Simulation summary

1. clean Ir(111), C atom (in C9H15Pt; bonded to H, 2 C and Pt; one of 2 alike) of the adsorbed product of the step Pt(MeCp)Me3 → C9H15Pt* + H* (Pt(MeCp)Me3 dissociates at a C-H bond of the ring's methyl), adsorption density 0.98 nm⁻²: r2SCAN+rVV10 (remark: the product may have lower forms) bond length C-H 1.08 Å, shortest bond length C-C 1.41 Å, longest bond length C-C 1.47 Å, bond length C-Pt 2.31 Å, height above the adsorbate-free surface's top heavy atom 2.7 Å
2. Si (Fd-3m), interstitial Au at the coherent twin boundary on (111), charge +1, relative to its lowest site in the bulk: PBEsol on rescaled r2SCAN geometries (VASP) (remark: not checked against measurements) site energy (1.4 Å from the fault's middle, beside 6 Si) -0.129 eV
3. amorphous In-Ga-Zn oxide (In:Ga:Zn = 1:1:4), Zn atom (bonded to 5 O; 3.82 Å from the defect) at an O vacancy (charge 0; the missing O was bonded to 2 Ga and 1 Zn; nearest metals Ga at 1.4 Å, Ga at 1.6 Å, Zn at 1.7 Å, Ga at 3.1 Å and Ga at 3.5 Å): DFT (r2SCAN) (remark: not checked against measurements; a learned potential made the glass; with the core hole its sign may differ) initial-state Zn 1s binding-energy shift (relative to its element's mean in the defect-free film) -0.47 eV, initial-state Zn 1s binding-energy shift (relative to the same atom without the defect) 0.11 eV
4. amorphous In-Ga-Zn-O (In:Ga:Zn = 1:1:2), Zn atom (bonded to 4 O; 2.41 Å from the defect) at an O vacancy (charge 0; the missing O was bonded to 2 Ga and 1 Zn; nearest metals Ga at 1.6 Å, Ga at 1.6 Å, Zn at 2.4 Å, Zn at 3.2 Å and Zn at 3.6 Å): LAK on r2SCAN geometries (remark: such values missed their lab check; a learned potential made the glass) quadrupole coupling C_Q of ⁶⁷Zn 36.0 MHz
5. gas-phase dissociative electron attachment e⁻ + tBu-dad → (CH3)3CNCH⁻ + (CH3)3CNCH, parent molecule: 1,4-di-tert-butyl-1,4-diazabutadiene: PBE0-D3(BJ)//ωB97X-D3(BJ) (remark: not checked against measurements) thermochemical threshold energy at 0 K 3.36 eV
6. extra Al atom in organosilicate glass (SiCOH) with one methyl group to three Si, EF = (E_VBM + E_CBM)/2: HSE06 on r2SCAN geometries (remark: not checked against measurements; the glass is a bond-switching model) most stable charge state 1 e
7. clean Cu(111) vs. amorphous SiO2 with 4.1 OH/nm², initial uptake of MoCl5 after the inhibitor butylphosphonic acid (100 Pa; a full layer wherever it stays), under 10 Pa of precursor: transition-state theory on r2SCAN+rVV10 (no better than guessing on published processes) (remark: this method missed its lab check on sticking probabilities; first steps on ideal surfaces, not a film's selectivity; one patch of a glass that a learned potential made; the limits are for a further step that takes 1 s or no time; the slab has a lower form; this approach missed its lab check on selectivity; uptake on Cu(111) is rough; uptake on SiO2 is rough) lower limit of log10 of the uptake rate on Cu(111) over that on SiO2 (250 °C) -23.8, lower limit of log10 of the uptake rate on Cu(111) over that on SiO2 (400 °C) -18.6, lower limit of log10 of the uptake rate on Cu(111) over that on SiO2 (550 °C) -15.1, upper limit of log10 of the uptake rate on Cu(111) over that on SiO2 (250 °C) -18.3, upper limit of log10 of the uptake rate on Cu(111) over that on SiO2 (400 °C) -14.2, upper limit of log10 of the uptake rate on Cu(111) over that on SiO2 (550 °C) -11.6
8. hydroxylated monoclinic HfO2(-111) surface (2.3 terminal OH/nm², 2.3 bridging OH/nm²), surface O atom (bonded to H and Hf, and to Ru of the adsorbate; 0.1 Å above the adsorbate-free surface's top heavy atom) beside the adsorbed product of the step O-H* + Ru(EtCp)(dmpd) → O-Ru(EtCp)* + Hdmpd (dmpd = 2,4-dimethylpentadienyl), adsorption density 0.76 nm⁻²: r2SCAN ΔSCF on r2SCAN+rVV10 geometries (remark: its lab check passed, but had no case like this; the product may have lower forms) core-level O 1s binding energy (from the vacuum level of the adsorbate-free surface, calibrated to one measured line) 536.52 eV, core-level O 1s binding-energy shift (relative to the substrate's own line) 1.32 eV, initial-state part of the O 1s shift (relative to the substrate's own line) 0.51 eV, final-state (screening) part of the O 1s shift (relative to the substrate's own line) 0.81 eV
9. Hf0.5Zr0.5O2, o-phase, Pbca, antipolar, lattice-matched to the polar phase's (111) plane under -3% biaxial strain, own minimum-energy orientation, cation disorder from a single Hf16Zr16O64 SQS: HSE06 on r2SCAN+rVV10 geometries (remark: not checked against measurements) theoretical band gap 5.7 eV
10. amorphous SiO2 film surface with an areal OH density of 4.1/nm², reaction [C2H3O2]* + Ru(EtCp)(NC4H4) → EtCp* + [C2H3O2]Ru(NC4H4) (Ru(EtCp)(NC4H4) = (ethylcyclopentadienyl)(pyrrolyl)ruthenium) at a full inhibitor layer of acetic acid (bound by AcOH + OH* → C2H3O2* + H2O; 3.4 per nm²), A = 1.45 nm², P = 10 Pa: transition-state theory on HSE06-D3(BJ)//r2SCAN+rVV10 (remark: not checked against measurements; a higher saddle may lie on the way; from a constrained structure, not a true saddle; one patch of a glass that a learned potential made; the slab has a lower form; with estimated vibrations) log10 of the rate constant of the reaction from the adsorbed state in s⁻¹ (250 °C) -15.8
11. Al-Sc compound Al3Sc (Pm-3m, No. 221), Al_Sc at the (111) APB, rigid-body shift (1/2)[1-10]: RPBE on rescaled r2SCAN geometries (VASP) (remark: not checked against measurements; the reference site may not be converged) segregation energy (on the site nearest the fault plane, negative if bound) -0.650 eV
12. O(ads) on the Si-terminated (111) face of NiSi2, most favorable site of the most weakly adsorbed atom at a surface coverage of 5.9 O atoms per nm² (3 per supercell), the rest left on the surface: rev-vdW-DF2 (remark: the layer reconstructs the surface, and other reconstructions may be lower; metastable, as a structure with a displaced host atom lies lower) height of O above the clean surface's top atoms 1.45 Å, distance from O to the nearest Si 1.70 Å, distance from O to the nearest other O of the layer 2.64 Å, Bader charge of O -1.53 e
13. AlH3Cl adsorbed on Al-terminated γ-TiAl(110): r2SCAN+rVV10//rev-vdW-DF2 (remark: the same calculation in rev-vdW-DF2 missed its lab check; a bond is so stretched that an adsorbate may be little more than its pieces; the slab's lower magnetic state isn't used) formation energy (against Al(s), HCl(g) and H2(g)) -2.78 eV
14. freestanding (011)-oriented ZrO2 thin film 8 cation layers thick, cut from the ferroelectric orthorhombic Pca2_1 phase, polar axis c, in-plane lattice relaxed, with areas as cut, with 1 × (OH⁻ added on the positive face and H⁺ added on the negative face) per 38 Å² cell: HSE06 on r2SCAN+rVV10 geometries (remark: not checked against measurements; sensitive to the arrangement of H) vacuum level at the polarization's positive face minus that at its negative face 1.00 eV
15. Sn at the Σ9 (114)[1-10] symmetric tilt grain boundary in bcc Mo, substituting for Mo 1.3 Å from the boundary plane, one solute atom per 0.84 nm²: DFT (r2SCAN) (remark: this method missed its lab check) segregation energy from a substitutional site in bulk Mo (negative if bound) -0.30 eV
16. sapphire (Al2O3), H(i)-O(i) complex, charge -1, atom: O with 1 H at 0.99 Å, 3 Al at 1.88 to 1.92 Å and 3 O at 2.08 to 2.32 Å, 1.0 Å from the defect: DFT (r2SCAN) Bader charge of O (ground state) -1.57 e, change in the Bader charge of O (from the perfect crystal) 0.10 e
17. aqueous-phase [Al(C2O4)(OH)(H2O)3], octahedral, singlet, ligand bound by 2 carboxyl O; ligand, in any protonation state: oxalate: ωB97M-V/SMD//B3LYP-D4 with no outer waters HOMO energy -10.035 eV, LUMO energy (may be a diffuse state) 0.524 eV, continuum solvation energy -250.2 kJ/mol, dipole moment 18.89 D
18. clean W(110), trimethoxy(phenyl)silane adsorbed, 1.13 nm² supercell: transition-state theory on r2SCAN+rVV10 (remark: crowded by its periodic images) Arrhenius activation energy of molecular desorption (250 °C) 4.75 eV, log10 of the prefactor of molecular desorption in s⁻¹ (250 °C) 21.9, log10 of the rate constant of molecular desorption in s⁻¹ (150 °C) -34.7, log10 of the rate constant of molecular desorption in s⁻¹ (250 °C) -23.9, log10 of the rate constant of molecular desorption in s⁻¹ (350 °C) -16.6, log10 of the rate constant of molecular desorption in s⁻¹ (450 °C) -11.3
19. InGaZnO4 in the amorphous phase, O atom (bonded to 1 Ga and 3 Zn; 3.60 Å from the defect) at an O vacancy holding two H (charge 0; as two H on metals; the missing O was bonded to 1 Ga and 3 Zn; nearest metals Zn at 1.7 Å, Zn at 1.9 Å, Zn at 2.5 Å, Ga at 3.1 Å and In at 3.4 Å): LAK on r2SCAN geometries (remark: such values missed their lab check; a learned potential made the glass) quadrupole coupling C_Q of ¹⁷O -2.38 MHz
20. O interstitial in amorphous In-Ga-O (In:Ga = 2:1), site with a peroxide configuration at q = 0, one O bonded to two In (2.15, 2.15 Å), the other to Ga (1.93 Å) and In (2.30 Å): HISS (remark: a learned potential made the glass; not checked against measurements, and a related check on crystals missed; a single hole may be bound too weakly; one site in one model) transition level below conduction band (0/-1) 0.30 eV, transition level below conduction band (-1/-2) 1.63 eV, transition level above valence band (0/-1) 3.19 eV, transition level above valence band (-1/-2) 1.86 eV
21. CoSi2 (cobalt silicide) (Fm-3m, No. 225), Si excess of 0.2 at.%: PBEsol + transition-state theory with r2SCAN vibrations (remark: the same calculation in r2SCAN missed its lab check on diffusion in compounds; the vibrations may not be converged with the k-points; a lower path may exist) log10 of the net-transport (not tracer) diffusivity of Co in cm²/s at 100 °C -38.2, log10 of the net-transport (not tracer) diffusivity of Co in cm²/s at 300 °C -26.1, log10 of the net-transport (not tracer) diffusivity of Co in cm²/s at 400 °C -22.7
22. RuCl2(CO)2(ads) on Cl-precovered Ru(0001) with an Cl areal density of 5.9 × 10^14 cm⁻², surface cell area 1.02 nm²: rev-vdW-DF2 net Bader charge on the adsorbate -0.57 e, work function change on adsorption 0.40 eV, highest harmonic wavenumber of the adsorbate 1995 cm-1
23. InAl7N8 (indium aluminum nitride) (Cm, No. 8), Ti(Al), alloy with ordered site occupancy, 4b crystallographic site with 4 adjacent nitrogen atoms, 1.90 Å away on average: DD-RSH-CAM (remark: this method missed its lab check) highest stable charge 1 e
24. an isolated pair of neutral Kr and Tl atoms, lowest electronic state found, relative to the separate atoms: scalar-relativistic PBE0 (remark: not checked against measurements) interaction energy (0.35 Å apart) 9951.6 eV, interaction energy (0.4 Å apart) 6876.0 eV, interaction energy (0.45 Å apart) 4846.2 eV, interaction energy (0.5 Å apart) 3450.9 eV, interaction energy (0.6 Å apart) 1867.1 eV, interaction energy (0.7 Å apart) 1094.2 eV